Computed values

Calculations on Mg6Ga5Al (space group Immm) with DFT-r2SCAN yield an imaginary part of the dielectric constant due to interband transitions at 0.5 eV of 117, an imaginary part of the dielectric constant due to interband transitions at 0.75 eV of 31, an imaginary part of the dielectric constant due to interband transitions at 1 eV of 25, an imaginary part of the dielectric constant due to interband transitions at 1.25 eV of 39, an imaginary part of the dielectric constant due to interband transitions at 1.5 eV of 18 and an imaginary part of the dielectric constant due to interband transitions at 2 eV of 21. Calculations on HfNbNiGe2 (space group C2/m) with DFT-r2SCAN yield an imaginary part of the dielectric constant due to interband transitions at 3 eV of 16 and an imaginary part of the dielectric constant due to interband transitions at 5 eV of 11. Calculations on Sc8Co2Ru (space group C2/m) with DFT-r2SCAN yield an imaginary part of the dielectric constant due to interband transitions at 0.5 eV of 46, an imaginary part of the dielectric constant due to interband transitions at 0.75 eV of 31, an imaginary part of the dielectric constant due to interband transitions at 1 eV of 21, an imaginary part of the dielectric constant due to interband transitions at 1.25 eV of 21, an imaginary part of the dielectric constant due to interband transitions at 1.5 eV of 22 and an imaginary part of the dielectric constant due to interband transitions at 2 eV of 19. With r2SCAN+rVV10, we obtain for Zr3Se4 (space group P63/m) an imaginary part of the dielectric constant due to interband transitions at 0.5 eV of 34, an imaginary part of the dielectric constant due to interband transitions at 0.75 eV of 27, an imaginary part of the dielectric constant due to interband transitions at 1 eV of 27, an imaginary part of the dielectric constant due to interband transitions at 1.25 eV of 21, an imaginary part of the dielectric constant due to interband transitions at 1.5 eV of 9.4 and an imaginary part of the dielectric constant due to interband transitions at 2 eV of 5.5. With DFT-r2SCAN, we obtain for Y6As3P2Te (space group C2/m) an imaginary part of the dielectric constant due to interband transitions at 0.5 eV of 1.5, an imaginary part of the dielectric constant due to interband transitions at 0.75 eV of 0.37, an imaginary part of the dielectric constant due to interband transitions at 1 eV of 0.28, an imaginary part of the dielectric constant due to interband transitions at 1.25 eV of 0.46, an imaginary part of the dielectric constant due to interband transitions at 1.5 eV of 1.9 and an imaginary part of the dielectric constant due to interband transitions at 2 eV of 7.5. With DFT-r2SCAN, we obtain for LaOsRhB2 (space group F222) an imaginary part of the dielectric constant due to interband transitions at 0.5 eV of 36, an imaginary part of the dielectric constant due to interband transitions at 0.75 eV of 24, an imaginary part of the dielectric constant due to interband transitions at 1 eV of 19, an imaginary part of the dielectric constant due to interband transitions at 1.25 eV of 14, an imaginary part of the dielectric constant due to interband transitions at 1.5 eV of 15 and an imaginary part of the dielectric constant due to interband transitions at 2 eV of 19. With DFT-r2SCAN, we obtain for Ce2SnH2 (space group I4/mmm) an imaginary part of the dielectric constant due to interband transitions at 0.5 eV of 26, an imaginary part of the dielectric constant due to interband transitions at 0.75 eV of 25, an imaginary part of the dielectric constant due to interband transitions at 1 eV of 25, an imaginary part of the dielectric constant due to interband transitions at 1.25 eV of 22, an imaginary part of the dielectric constant due to interband transitions at 1.5 eV of 22 and an imaginary part of the dielectric constant due to interband transitions at 2 eV of 16. Calculations on Ni5AuAl4 (space group P4/mmm) with DFT-r2SCAN yield an imaginary part of the dielectric constant due to interband transitions at 0.5 eV of 27, an imaginary part of the dielectric constant due to interband transitions at 0.75 eV of 21, an imaginary part of the dielectric constant due to interband transitions at 1 eV of 27, an imaginary part of the dielectric constant due to interband transitions at 1.25 eV of 22, an imaginary part of the dielectric constant due to interband transitions at 1.5 eV of 15 and an imaginary part of the dielectric constant due to interband transitions at 2 eV of 10. With DFT-r2SCAN, we obtain for MgHf2Zr (space group P4/mmm) an imaginary part of the dielectric constant due to interband transitions at 3 eV of 14 and an imaginary part of the dielectric constant due to interband transitions at 5 eV of 6.2. With DFT-r2SCAN, we obtain for Sr2Pt3ZnSn4 (space group P-4m2) an imaginary part of the dielectric constant due to interband transitions at 3 eV of 5.7 and an imaginary part of the dielectric constant due to interband transitions at 5 eV of 7.1. Calculations on Sc2VC2 (space group C2/c) with DFT-r2SCAN yield an imaginary part of the dielectric constant due to interband transitions at 3 eV of 12 and an imaginary part of the dielectric constant due to interband transitions at 5 eV of 10. Calculations on YRhAgAu (space group Pmmm) with DFT-r2SCAN yield an imaginary part of the dielectric constant due to interband transitions at 3 eV of 18 and an imaginary part of the dielectric constant due to interband transitions at 5 eV of 4.7.